Simulation summary

CdNaTlO2 (C2/m); PBEsol; lowest optical phonon at the zone centre (negative if imaginary): 35.20 cm⁻¹
AuCrLu2C (P4/mmm), at 4 GPa; PBEsol; lowest optical phonon at the zone centre (negative if imaginary): 62.08 cm⁻¹